First-principles data

- KNa2BP2 (I4/mmm): PBEsol lowest optical phonon at the zone centre (negative if imaginary) 55.83 cm⁻¹, mean electronic relative permittivity 4.711, long-wavelength refractive index (mean over directions) 2.170
- wurtzite GaAs, biaxially strained by -3% in the (11-20) plane: HSE06 lowest optical phonon at the zone centre (negative if imaginary) 53.35 cm⁻¹